First-principles data

AuPb4P2 (C2/m); PBEsol; D(E) averaged from about 0.2 eV below to about 0.2 eV above E_F 0.364 states/eV per atom
SbGa3N2P2 (P3m1), at the lattice parameters of SbAl3N2P2; r²SCAN; D(E) averaged from about 0.2 eV below to about 0.2 eV above E_F 0.180 states/eV per atom
W2Co2NiRh (C2), -1.6% biaxial strain parallel to (001); optB88-vdW; D(E) averaged from about 0.2 eV below to about 0.2 eV above E_F 1.012 states/eV per atom
YNiIn (P-62m), +3% biaxial strain in the (10-10) plane, other dimensions held; WC; D(E) averaged from about 0.2 eV below to about 0.2 eV above E_F 0.848 states/eV per atom
C54 titanium digermanide (Fddd); r²SCAN; D(E) averaged from about 0.2 eV below to about 0.2 eV above E_F 0.334 states/eV per atom
MnFeNi4Ga2 (P4/mmm); HISS; D(E) averaged from about 0.2 eV below to about 0.2 eV above E_F 0.178 states/eV per atom; spin polarization P close to the Fermi level 34.54 %; largest local magnetic moment (spin contribution) 4.042 Bohr magnetons
TaAlCo3Ni (R3m); SOGGA; D(E) averaged from about 0.2 eV below to about 0.2 eV above E_F 1.196 states/eV per atom; spin polarization P close to the Fermi level -26.43 %; largest local magnetic moment (spin contribution) 0.507 Bohr magnetons
Mg3Pt2Cd2 (R-3m), at the lattice parameters of Mg3Pt2In2; PBEsol; D(E) averaged from about 0.2 eV below to about 0.2 eV above E_F 0.359 states/eV per atom; isotropic shear modulus μ (Hill approximation) 18.58 GPa; VRH Young's modulus 52.00 GPa; single-crystal elastic constant C11 137.7 GPa; single-crystal elastic constant C12 109.5 GPa; single-crystal elastic constant C13 51.63 GPa